[RPBE on r2SCAN geometries] Mg (P6₃/mmc, hexagonal), slip by 1/3[1̄21̄0] on the (101̄0) plane (remark: not checked against measurements): unstable SFE with out-of-plane relaxation only = 199 mJ/m²
[LDA on r2SCAN geometries] CdTe (F-43m), slip by 1/2[1-10] on (111), in the shuffle set (remark: not checked against measurements): unstable SFE with out-of-plane relaxation only = 487 mJ/m²
[HSE06 on r2SCAN geometries] SiC (F4̄3m, cubic), slip by 1/6[112̄] on the (111) plane, glide set, 2% biaxial tensile strain in the slip plane (remark: not checked against measurements): unstable SFE with out-of-plane relaxation only = 2816 mJ/m², generalized stacking fault energy (GSFE) at the end of the slip path, relaxed only normal to the fault plane = 26.9 mJ/m²
[LDA on r2SCAN geometries] CdS (P6₃mc, hexagonal), slip by 1/3[1̄21̄0] on the (101̄0) plane, narrowly spaced planes, interplanar spacing 1.20 Å (remark: not checked against measurements): unstable SFE with out-of-plane relaxation only = 1099 mJ/m²
[HSE06 on r2SCAN geometries] GaN (P6₃mc, hexagonal), slip by 1/3[11̄00] on the (0001) plane, glide set, 3% tensile strain normal to the slip plane, including the work done against the constant normal stress (remark: not checked against measurements): unstable SFE with out-of-plane relaxation only = 1758 mJ/m², generalized stacking fault energy (GSFE) at the end of the slip path, relaxed only normal to the fault plane = 58.5 mJ/m²
[HSE06 on r2SCAN geometries] GaAs (F-43m), slip by 1/6[11-2] on (111), in the glide set, with 10×10²⁰ free holes per cm³ (remark: not checked against measurements): unstable SFE with out-of-plane relaxation only = 1035 mJ/m², generalized stacking fault energy (GSFE) at the end of the slip path, relaxed only normal to the fault plane = 40.1 mJ/m²
[DFT (r2SCAN)] Cu₃Au (Pm3̄m, cubic), slip by 1/2[11̄0] on the (111) plane, interlayer distance across the slip plane: 2.16 Å (remark: not checked against measurements): unstable SFE with out-of-plane relaxation only = 520 mJ/m², fraction of the full slip at which the generalized stacking fault energy peaks, relaxed only along the normal = 0.53, maximum restoring stress, relaxation along the plane normal only = 5.99 GPa, generalized stacking fault energy (GSFE) at the end of the slip path, relaxed only normal to the fault plane = 138 mJ/m²
[PBEsol on r2SCAN geometries] BAs (F4̄3m, cubic), slip by 1/2[11̄0] on the (111) plane, shuffle set, 3% compressive strain normal to the slip plane, including work against the constant normal stress (remark: not checked against measurements): unstable SFE with out-of-plane relaxation only = 3129 mJ/m²
[HSE06 on r2SCAN geometries] AlSb (F4̄3m, cubic), slip by 1/2[11̄0] on the (111) plane, shuffle set, p = 2×10²⁰ cm⁻³ (remark: not checked against measurements): unstable SFE with out-of-plane relaxation only = 1008 mJ/m²
[PBEsol on r2SCAN geometries] GaP (F4̄3m, cubic), slip by 1/2[11̄0] on the (111) plane, shuffle set, p = 2×10²⁰ cm⁻³ (remark: not checked against measurements): γ_usf, relaxed parallel as well as perpendicular to the slip plane = 1260 mJ/m²
[HSE06 on r2SCAN geometries] ZnO (P6₃mc, hexagonal), slip by 1/3[11̄00] on the (0001) plane, glide set, 3% tensile strain normal to the slip plane, including the work done against the constant normal stress (remark: not checked against measurements): unstable SFE with out-of-plane relaxation only = 871 mJ/m², generalized stacking fault energy (GSFE) at the end of the slip path, relaxed only normal to the fault plane = 64.5 mJ/m²
[PBEsol on r2SCAN geometries] TiC (Fm-3m), slip by 1/2[1-10] on (111) (remark: not checked against measurements): γ_usf, relaxed parallel as well as perpendicular to the slip plane = 2938 mJ/m²
[PBEsol on r2SCAN geometries] TiO₂ (P4₂/mnm, tetragonal), slip along [100] on the (001) plane, interlayer distance across the slip plane: 1.48 Å (remark: not checked against measurements; the crystal is soft or unstable, so it depends on the cell's height; the crystal came apart on this path, so it's no barrier to slip): unstable SFE with out-of-plane relaxation only = 3175 mJ/m²
[RPBE on r2SCAN geometries] Be (P6₃/mmc, hexagonal), slip by 1/3[21̄1̄0] on the (0001) plane (remark: not checked against measurements): unstable SFE with out-of-plane relaxation only = 1547 mJ/m²
[PBEsol on r2SCAN geometries] Ir (Fm3̄m, cubic), slip by 1/2[11̄0] on the (110) plane (remark: not checked against measurements): unstable SFE with out-of-plane relaxation only = 1509 mJ/m²
[PBEsol on r2SCAN geometries] BN (P6₃mc, hexagonal), slip by 1/3[11̄00] on the (0001) plane, glide-type plane, not shuffle (remark: not checked against measurements): unstable SFE with out-of-plane relaxation only = 3499 mJ/m², generalized stacking fault energy (GSFE) at the end of the slip path, relaxed only normal to the fault plane = -212 mJ/m²